First-principles data

CrAsS [Pca21, No. 29] by r2SCAN meta-GGA → magnetic polarization J 0.66 T
Rh7Ru2Ni2 [P-1, No. 2] by r2SCAN meta-GGA → magnetic polarization J 0.16 T, spin polarization at EF -4 %
PtCoMnNb [Pmmm, No. 47] by r2SCAN meta-GGA → magnetic polarization J 0.60 T, spin polarization at EF -91 %
ScYSb [I4/mmm, No. 139] by r²SCAN+rVV10 → magnetic polarization J 0.21 T, spin polarization at EF -3 %